With r²SCAN+rVV10, we obtain for the (110) surface of non-polar orthorhombic (Pbcn) Hf0.5Zr0.5O2 (with water at a chemical potential of -1.5 eV from a free molecule's energy at 0 K, lowest termination found) (remark: not checked against measurements) a surface energy of 1.75 J/m² and a water coverage of 0 H2O per nm².
Calculations on the (100) surface of antipolar orthorhombic (Pbca) HfO2 (long axis a, with water at a chemical potential of -1.0 eV from a free molecule's energy at 0 K, lowest termination found) with r²SCAN+rVV10 (remark: this method missed its lab check) yield a surface energy of 1.13 J/m².